Calculated properties

crystal	space group	method	remark	enthalpy of mixing ΔH_mix from the Cmmm end members SnGeO₄ and SnSiO₄ [meV per atom]
Sn2SiGeO8	Cmmm	PBEsol+D3(BJ)	doubtful: it includes the strain energy of another functional's geometry	-0.327